First-principles data

Crystal	Symmetry	Case	Theory	Result
Au4LaNaO8	I-4, no. 82	-	MACE-MPA-0+D3(BJ) (machine-learned potential)	C44 39.25 GPa; Poisson's ratio from the Hill-averaged bulk and shear moduli 0.314; longitudinal acoustic velocity (polycrystalline average) 3.719 km/s; transverse elastic wave velocity in the polycrystal 1.937 km/s; Debye temperature from elastic constants 269.4 K
AgAu3Pd2	C2/m, no. 12	+1% equibiaxial strain in (001)	r2SCAN	DOS within ~0.2 eV of E_F 0.316 states/eV per atom; mean in-plane stress (negative in compression) 1.891 GPa